Computed values

Crystal & Space group & Method & Magnetisation [T] \\
\hline
Mg2CoTa2O8 & C2/c & r2SCAN+U & 0.24 \\